DFT results

| Formula | Case | Theory | Remark | Binding energy E_b of the iridium 4f7/2 level with respect to the Fermi energy after calibration to one experimental line [eV] | ΔBE(Ir 4f7/2) vs. the substrate peak [eV] | Initial-state contribution to the Ir 4f7/2 core-level shift relative to the substrate peak [eV] | Screening component of the substrate-referenced iridium 4f7/2 binding-energy shift [eV] |
|---|---|---|---|---|---|---|---|
| Ir(111), with a quarter layer of O in fcc hollows (2×2) | surface Ir atom (bonded to 9 Ir, and to I of the adsorbate; 1.2 Å below the adsorbate-free surface's top heavy atom; one of 3 alike) beside intact adsorbed HfI4, coverage 0.98 per nm² | r2SCAN ΔSCF on r2SCAN+rVV10 geometries | its lab check passed, but had no case like this; partly dissociated, with a bond stretched by over 18%; at best metastable, as a reacted form is lower; a bond of the surface opens | 60.36 | -0.45 | -0.49 | 0.04 |